DFT results

r2SCAN run on CoNiGeSi(010) surface (space group Pmn2₁), 10.6-Å-thick slab (remark: doubtful: it includes the strain energy of another functional's geometry) finished: surface energy = 2.3 J/m²